First-principles data

We ran r2SCAN on HSE06 geometries on an arsenic substitutional on silicon (As_Si) in β-Si3N4 (No. 176) (charge -2, spin 1/2, about C1 symmetry, nucleus: N with 2 Si at 1.71 Å and 1 As at 1.91 Å, 1.91 Å from the atom with the most spin) (remark: this charge is never the stable one) and found that its CQ(¹⁴N) is -2.97 MHz and its site spin magnetisation (Voronoi-cell integration) is 0.052 electrons.
When the gallium self-interstitial (Ga_i) in GaN (charge +2, spin 1/2, about C3v symmetry, nucleus: N with 4 Ga at 1.93 to 1.95 Å, 5.85 Å from the atom with the most spin, mean of 3 alike) is calculated with r2SCAN on HSE06 geometries (remark: the sign means little, as η is near 1), the CQ(¹⁴N) is 0.12 MHz.
We ran DD-PBE0 on HSE06 geometries on a vacancy–hydrogen defect pair (V_Al–H_i) in AlN (charge -1, spin 1/2, about Cs symmetry, nucleus: N with 3 Al at 1.80 to 1.82 Å, 3.36 Å from the atom with the most spin, mean of 2 alike) (remark: the sign means little, as η is near 1) and found that its CQ(¹⁴N) is -0.47 MHz.